Calculations on a neutral Sn vacancy defect (Vac_Sn) in a sheet of SnPtO4 (36-atom supercell) with PBEsol (remark: doubtful: two programs disagree under PBEsol) yield a net spin magnetic moment per cell of 2.066 μ_B and a largest single-site spin moment (m_max) of 0.207 μ_B. Calculations on an As dopant on a Zn site (As_Zn) in wolframite-type zinc tungstate (on 1 of 4 sublattice sites) with r²SCAN+D3(BJ)-ATM yield a net spin magnetic moment per cell of 1 μ_B and a largest single-site spin moment (m_max) of 0.223 μ_B. With PBEsol, we obtain for a P dopant on an O site (P_O) (site 2 of 4) in Ba4Ti3O10 (Fmm2) (on 1 of 20 sublattice sites) a net spin magnetic moment per cell of 1 μ_B and a largest single-site spin moment (m_max) of 0.683 μ_B. With BEEF-vdW, we obtain for Te substituting for I in CaI2 (R-3m) (1 in 24) a net spin magnetic moment per cell of 1.003 μ_B. Calculations on a neutral H vacancy defect (Vac_H) in H2MnAsO5 (C2/c) (36-atom supercell) with vdW-DF2 (remark: not the ground state) yield a net spin magnetic moment per cell of 15 μ_B and a largest single-site spin moment (m_max) of 3.556 μ_B. With r2SCAN, we obtain for a Ge dopant on a Sb site (Ge_Sb) in Ba2LaSbO6 (C2/m) (on 1 of 4 sublattice sites) a net spin magnetic moment per cell of 1 μ_B and a largest single-site spin moment (m_max) of 0.215 μ_B. Calculations on a C dopant on a N site (C_N) (site 2 of 6) in ScAl2N3 (Cm) (x_C = 5.56%) with r2SCAN yield a net spin magnetic moment per cell of 0.998 μ_B and a largest single-site spin moment (m_max) of 0.321 μ_B. Calculations on a vanadium dopant on a Sb site (site 2 of 2) in GeSb2Te4 (GST124) (R3m) (on 1 of 8 sublattice sites) with LDA (remark: doubtful) yield a net spin magnetic moment per cell of 2.067 μ_B. With SCAN, we obtain for a Si dopant on a B site (Si_B) in AlBNP (P3m1) (on 1 of 9 sublattice sites) (remark: doubtful) a net spin magnetic moment per cell of 0.245 μ_B and a largest single-site spin moment (m_max) of 0.008 μ_B. With LDA, we obtain for a neutral Rb interstitial in Rb2MnI6 (Fm-3m) (36-atom cell) a net spin magnetic moment per cell of 13 μ_B and a largest single-site spin moment (m_max) of 3.515 μ_B. Calculations on a neutral Ag vacancy defect (Vac_Ag) in Cs2LuAgCl6 (Fm-3m) (40-atom supercell) with PBEsol yield a net spin magnetic moment per cell of 1 μ_B and a largest single-site spin moment (m_max) of 0.138 μ_B. Calculations on a P dopant on an O site (P_O) (2-fold site) in Rb3NaW2O8 (P-3m1) (on 1 of 16 sublattice sites) with PBEsol yield a net spin magnetic moment per cell of 1 μ_B and a largest single-site spin moment (m_max) of 0.409 μ_B. With r²SCAN+D4, we obtain for a neutral Rb vacancy in RbK3Na2As2 (P3m1) (32-atom cell) a net spin magnetic moment per cell of 0.999 μ_B and a largest single-site spin moment (m_max) of 0.111 μ_B. With LDA, we obtain for a Pb dopant on an In site (Pb_In) in InGa2N3 (Pmn2_1) (on 1 of 4 sublattice sites) (remark: doubtful) a net spin magnetic moment per cell of 0.000 μ_B and a largest single-site spin moment (m_max) of 0.000 μ_B. Calculations on a Sb dopant on a Sn site (Sb_Sn) (8-fold site) in Sr5Sn3 (Fmmm) (on 1 of 12 sublattice sites) with PBEsol+D3(BJ) (remark: doubtful) yield a net spin magnetic moment per cell of 0.236 μ_B and a largest single-site spin moment (m_max) of 0.006 μ_B. With r2SCAN, we obtain for a Pb dopant on an Al site (Pb_Al) (site 1 of 2) in GaAl4N2P3 (I-4m2) (on 1 of 20 sublattice sites) a net spin magnetic moment per cell of 0.926 μ_B and a largest single-site spin moment (m_max) of 0.156 μ_B. Calculations on Nb substituting for Mg in MgSiO3 post-perovskite (Cmcm) (1 in 12) with r2SCAN yield a net spin magnetic moment per cell of 1 μ_B and a largest single-site spin moment (m_max) of 0.608 μ_B. Calculations on a Cd dopant on an Ag site (Cd_Ag) in KAgF4 (potassium tetrafluoroargentate(III)) (I4/mcm) (on 1 of 4 sublattice sites) with r²SCAN+D4 yield a net spin magnetic moment per cell of 1 μ_B and a largest single-site spin moment (m_max) of 0.234 μ_B. With DD-RSH-CAM, we obtain for As substituting for S in Be2STe (I-42d) (1 in 8) (remark: doubtful) a net spin magnetic moment per cell of 1 μ_B. With BLYP, we obtain for an Au dopant on a W site (Au_W) in SrWO4 (strontium tungstate) (C2/c) (on 1 of 4 sublattice sites) a net spin magnetic moment per cell of 3 μ_B and a largest single-site spin moment (m_max) of 0.596 μ_B. Calculations on Ta substituting for Ti in Fe2TiO5 (C2/c) (1 in 4) with r²SCAN+rVV10 yield a net spin magnetic moment per cell of 0.962 μ_B and a largest single-site spin moment (m_max) of 3.872 μ_B. With r2SCAN, we obtain for a Ni dopant on a Mg site (Ni_Mg) in rock salt magnesium selenide (on 1 of 27 sublattice sites) a net spin magnetic moment per cell of 2 μ_B and a largest single-site spin moment (m_max) of 1.452 μ_B. With r2SCAN, we obtain for a Cl dopant on a S site (Cl_S) (site 3 of 5) in a sheet of ordered Hf0.6Ti0.4S2 (on 1 of 20 sublattice sites) (remark: doubtful) a net spin magnetic moment per cell of 0.333 μ_B and a largest single-site spin moment (m_max) of 0.205 μ_B. With PBEsol, we obtain for Ga substituting for Mn in K6MnTe4 (P63mc) (1 in 4) (remark: doubtful: the moment doesn't fit the electron count, so bands are partly filled on this k-mesh) a net spin magnetic moment per cell of 14.5 μ_B and a largest single-site spin moment (m_max) of 4.278 μ_B. With HSE06, we obtain for a neutral At-on-Sr antisite defect (At_Sr) in Sr2PAt (R-3m) (28-atom supercell) a net spin magnetic moment per cell of 1 μ_B and a largest single-site spin moment (m_max) of 0.209 μ_B. Calculations on a neutral N vacancy in MgBe2N2 (P-3m1) (45-atom cell) with mBJ yield a net spin magnetic moment per cell of 1 μ_B and a largest single-site spin moment (m_max) of 0.137 μ_B. With mTASK, we obtain for an O dopant on a F site (O_F) in RhF3 (rhodium trifluoride) (Fd-3m) (x_O = 8.33%) a net spin magnetic moment per cell of 1 μ_B and a largest single-site spin moment (m_max) of 0.477 μ_B. With r2SCAN, we obtain for a neutral Zn vacancy defect (Vac_Zn) in ZnTiN2 (zinc titanium nitride) (I-42d) (40-atom supercell) a net spin magnetic moment per cell of 2 μ_B and a largest single-site spin moment (m_max) of 0.274 μ_B. With r2SCAN, we obtain for a neutral As vacancy defect (Vac_As) (site 2 of 2) in Al5As3Se3 (Pm) (33-atom supercell) a net spin magnetic moment per cell of 1.001 μ_B and a largest single-site spin moment (m_max) of 0.093 μ_B. Calculations on a Si dopant on an O site (Si_O) in bromellite (beryllium oxide) (on 1 of 24 sublattice sites) with PBEsol yield a net spin magnetic moment per cell of 1.999 μ_B and a largest single-site spin moment (m_max) of 0.512 μ_B. With r²SCAN+rVV10, we obtain for N substituting for O (site 1 of 2) in Pb2SeO4F2 (C2/c) (1 in 16) a net spin magnetic moment per cell of 1 μ_B and a largest single-site spin moment (m_max) of 0.654 μ_B. Calculations on As substituting for O (next to 1 Si) in sillimanite (Al2SiO5) (Pnma) (1 in 20) with optB88-vdW yield a net spin magnetic moment per cell of 1 μ_B and a largest single-site spin moment (m_max) of 0.584 μ_B.